Crystal	Case	Theory	Remark	Ga 1s XPS binding energy shift (initial-state approximation) referenced to the mean of all Ga sites in the defect-free film [eV]	Initial-state Ga 1s core-level binding energy shift relative to the same atom in the defect-free structure [eV]
InGaZnO₄ (amorphous, quench rate = 3 K/ps)	Ga atom (bonded to 4 O; 3.41 Å from the defect) at an O vacancy holding one H (charge -1; as H on metal; the missing O was bonded to 2 In and 1 Ga; nearest metals Ga at 1.5 Å, In at 1.8 Å, In at 2.3 Å, Zn at 3.1 Å and Zn at 3.2 Å)	DFT-r2SCAN	not checked against measurements; a learned potential made the glass; it may ionize in a larger cell; metals trap two of the electrons, and in HSE06 such forms are almost never as stable as charge +1; without the cell's charged background, about 0.2 eV higher per unit of positive charge; with the core hole its sign may differ	0.28	0.03